Task: estimate the transition-state theory on r²SCAN+rVV10 result for HfCl4 adsorbed on amorphous HfO2 with 6.7 OH/nm² (surface cell area 1.19 nm²) (remark: not checked against measurements; one patch of a glass that a learned potential made).
Answer: Arrhenius activation energy of molecular desorption (250 °C) 2.73 eV, log10 of the prefactor of molecular desorption in s⁻¹ (250 °C) 17.6, log10 of the rate constant of molecular desorption in s⁻¹ (150 °C) -15.0, log10 of the rate constant of molecular desorption in s⁻¹ (250 °C) -8.7, log10 of the rate constant of molecular desorption in s⁻¹ (350 °C) -4.5 and log10 of the rate constant of molecular desorption in s⁻¹ (450 °C) -1.5

Task: estimate the transition-state theory on HSE06-D3(BJ)//r²SCAN+rVV10 result for MoO2Cl2 adsorbed on a full inhibitor layer of aniline (bound by aniline + OH* → C6H6N* + H2O; 2.3 per nm²), less one molecule per cell, on monoclinic ZrO2(-111), hydroxylated (4.5 bridging OH per nm²) (surface cell area 1.33 nm²) (remark: not checked against measurements; with estimated vibrations).
Answer: Arrhenius activation energy of molecular desorption (400 °C) 2.24 eV, log10 of the rate constant of molecular desorption in s⁻¹ (250 °C) -3.0, log10 of the rate constant of molecular desorption in s⁻¹ (400 °C) 1.9 and log10 of the rate constant of molecular desorption in s⁻¹ (550 °C) 4.9

Task: estimate the transition-state theory on optB88-vdW//r²SCAN+rVV10 result for WF6 adsorbed on a full inhibitor layer of bis(dimethylamino)dimethylsilane (bound by SiMe2(NMe2)2 + H* → SiC4H12N* + C2H7N; 1.8 per nm²), less one molecule per cell, on amorphous Al2O3 with 7.2 OH/nm² (surface cell area 1.11 nm²) (remark: not checked against measurements; one patch of a glass that a learned potential made; the slab has a lower form; with estimated vibrations).
Answer: Arrhenius activation energy of molecular desorption (400 °C) 0.86 eV, log10 of the rate constant of molecular desorption in s⁻¹ (250 °C) 9.4, log10 of the rate constant of molecular desorption in s⁻¹ (400 °C) 11.2 and log10 of the rate constant of molecular desorption in s⁻¹ (550 °C) 12.4

Q: What does transition-state theory on optB88-vdW//r²SCAN+rVV10 give for trimethylaluminium adsorbed on a full inhibitor layer of (dimethylamino)trimethylsilane (bound by SiMe3(NMe2) → SiC5H14N* + ½ H2; 1.9 per nm²) on bare Ru(0001) slab (surface cell area 1.57 nm²) (remark: not checked against measurements; the inhibitors move aside, over an unknown barrier; with estimated vibrations)?
A: The Arrhenius activation energy of molecular desorption (250 °C) is 0.83 eV, the log10 of the rate constant of molecular desorption in s⁻¹ (150 °C) is 8.6, the log10 of the rate constant of molecular desorption in s⁻¹ (250 °C) is 10.5 and the log10 of the rate constant of molecular desorption in s⁻¹ (350 °C) is 11.8.

Q: What does transition-state theory on optB88-vdW//r²SCAN+rVV10 give for trichloro(cyclopentadienyl)hafnium adsorbed on a full inhibitor layer of acetylacetone (enol) (bound by Hacac + NH2* → C5H7O2* + NH3; 3.4 per nm²) on amorphous Si3N4 with 4.3 NH2 and 4.3 NH per nm² (1.16 nm² cell) (remark: not checked against measurements; one patch of a glass that a learned potential made; the slab has a lower form; with estimated vibrations)?
A: The Arrhenius activation energy of molecular desorption (250 °C) is 1.20 eV, the log10 of the rate constant of molecular desorption in s⁻¹ (150 °C) is 6.4, the log10 of the rate constant of molecular desorption in s⁻¹ (250 °C) is 9.1 and the log10 of the rate constant of molecular desorption in s⁻¹ (350 °C) is 11.0.

Task: estimate the transition-state theory on optB88-vdW//r²SCAN+rVV10 result for bis(diethylamino)silane adsorbed on a full inhibitor layer of (dimethylamino)trimethylsilane (bound by SiMe3(NMe2) → SiC5H14N* + ½ H2; 2.0 per nm²), less one molecule per cell, on bare W(110) (1.48 nm² cell) (remark: not checked against measurements; with estimated vibrations).
Answer: Arrhenius activation energy of molecular desorption (250 °C) 3.26 eV, log10 of the rate constant of molecular desorption in s⁻¹ (150 °C) -18.4, log10 of the rate constant of molecular desorption in s⁻¹ (250 °C) -11.0 and log10 of the rate constant of molecular desorption in s⁻¹ (350 °C) -5.9

Task: estimate the transition-state theory on rev-vdW-DF2//r²SCAN+rVV10 result for GeCl4 adsorbed on methylated amorphous SiO2 as a model for SiOCH, with 2.8 Si–CH3 nm⁻² and 1.4 OH nm⁻² (surface cell area 1.45 nm²) (remark: not checked against measurements; one patch of a glass that a learned potential made; the slab may have a lower form).
Answer: Arrhenius activation energy of molecular desorption (250 °C) 0.31 eV, log10 of the rate constant of molecular desorption in s⁻¹ (150 °C) 12.1 and log10 of the rate constant of molecular desorption in s⁻¹ (250 °C) 12.8

Task: estimate the transition-state theory on optB88-vdW//r²SCAN+rVV10 result for (2,4-dimethylpentadienyl)(ethylcyclopentadienyl)ruthenium adsorbed on amorphous TiO2 with 4.1 OH/nm² (surface cell area 1.46 nm²) (remark: not checked against measurements; one patch of a glass that a learned potential made).
Answer: Arrhenius activation energy of molecular desorption (250 °C) 1.54 eV, log10 of the rate constant of molecular desorption in s⁻¹ (150 °C) -0.4, log10 of the rate constant of molecular desorption in s⁻¹ (250 °C) 3.1, log10 of the rate constant of molecular desorption in s⁻¹ (350 °C) 5.4 and log10 of the rate constant of molecular desorption in s⁻¹ (450 °C) 7.1

Task: estimate the transition-state theory on HSE06-D3(BJ)//r²SCAN+rVV10 result for GeH4 adsorbed on bare Ge(100) slab with buckled Ge–Ge dimers in p(2×2) periodicity (surface cell area 1.28 nm²) (remark: not checked against measurements).
Answer: Arrhenius activation energy of molecular desorption (250 °C) 0.42 eV, log10 of the rate constant of molecular desorption in s⁻¹ (150 °C) 9.5, log10 of the rate constant of molecular desorption in s⁻¹ (250 °C) 10.5, log10 of the rate constant of molecular desorption in s⁻¹ (350 °C) 11.1 and log10 of the rate constant of molecular desorption in s⁻¹ (450 °C) 11.6

Task: estimate the transition-state theory on rev-vdW-DF2//r²SCAN+rVV10 result for MoOCl4 adsorbed on a full inhibitor layer of butylphosphonic acid (bound by BuPO3H2 → PC4H10O3* + ½ H2; 5.6 per nm²), less one molecule per cell, on pristine TiN(100) (surface cell area 1.78 nm²) (remark: not checked against measurements; each molecule is taken to wait as the bound ion; the adsorbed precursor is ionized, so this holds only at about one per cell; with estimated vibrations).
Answer: Arrhenius activation energy of molecular desorption (400 °C) 1.30 eV, log10 of the rate constant of molecular desorption in s⁻¹ (250 °C) 4.0, log10 of the rate constant of molecular desorption in s⁻¹ (400 °C) 6.8 and log10 of the rate constant of molecular desorption in s⁻¹ (550 °C) 8.6

Task: estimate the transition-state theory on r²SCAN+rVV10 result for bis(ethylcyclopentadienyl)ruthenium adsorbed on a full inhibitor layer of trimethoxy(propyl)silane (bound by Si(nPr)(OMe)3 → SiC5H13O2* + CH2O* + ½ H2; 2.0 per nm²), less one molecule per cell, on bare Mo(110) slab (surface cell area 1.54 nm²) (remark: not checked against measurements; with estimated vibrations).
Answer: Arrhenius activation energy of molecular desorption (250 °C) 2.04 eV, log10 of the prefactor of molecular desorption in s⁻¹ (250 °C) 18.4, log10 of the rate constant of molecular desorption in s⁻¹ (150 °C) -5.9, log10 of the rate constant of molecular desorption in s⁻¹ (250 °C) -1.2 and log10 of the rate constant of molecular desorption in s⁻¹ (350 °C) 1.9

Task: estimate the transition-state theory on optB88-vdW//r²SCAN+rVV10 result for HfCl4 adsorbed on bare NiSi(010), in the setting Pnma, whose b is the shortest axis (1.13 nm² cell) (remark: not checked against measurements; includes a rearrangement of the surface; the slab has a lower form).
Answer: Arrhenius activation energy of molecular desorption (250 °C) 1.51 eV, log10 of the rate constant of molecular desorption in s⁻¹ (150 °C) 0.1, log10 of the rate constant of molecular desorption in s⁻¹ (250 °C) 3.5, log10 of the rate constant of molecular desorption in s⁻¹ (350 °C) 5.9 and log10 of the rate constant of molecular desorption in s⁻¹ (450 °C) 7.5